Simulation summary

According to r2SCAN meta-GGA, strontium gold tin germanide (Sr₂Au₄SnGe₃) (P4̄m2) has a unscreened plasma energy of free electrons of 4.99 eV, a least unscreened plasma energy over polarisations of 4.39 eV, a lowest plasmon of 12.60 eV, a plasmonic quality −ε1/ε2 at 633 nm of 0.32, a sunlight absorbed by an opaque piece of 38 % and a daylight through a 10 nm film of 36 %.

At the r2SCAN meta-GGA level, AgGaAl2 (R-3m) shows a unscreened plasma energy of free electrons of 9.15 eV, a least unscreened plasma energy over polarisations of 7.39 eV, a lowest plasmon of 14.09 eV, a plasmonic quality −ε1/ε2 at 633 nm of 0.63, a sunlight absorbed by an opaque piece of 19 % and a daylight through a 10 nm film of 9 %.

According to r2SCAN meta-GGA, the Ba-Au-Zn-Ga compound BaAuZnGa₂ (I4̄m2) has a unscreened plasma energy of free electrons of 4.89 eV, a least unscreened plasma energy over polarisations of 4.76 eV, a lowest plasmon of 11.21 eV, a plasmonic quality −ε1/ε2 at 633 nm of 0.09, a sunlight absorbed by an opaque piece of 38 % and a daylight through a 10 nm film of 25 %.

According to r2SCAN meta-GGA, the Ca-Al-Sn compound CaAlSn₂ (I4/mmm) has a unscreened plasma energy of free electrons of 4.77 eV, a least unscreened plasma energy over polarisations of 1.67 eV, a lowest plasmon of 13.04 eV, a sunlight absorbed by an opaque piece of 42 %, a daylight through a 10 nm film of 20 % and a width of hyperbolic range of 0.41 eV.